crystal & symmetry & theory & incompressibility [GPa] \\
\hline
AlSe & R3m & r2SCAN+rVV10 & 31 \\
Zn₂SnSiAs₄ & #82 & r2SCAN & 69 \\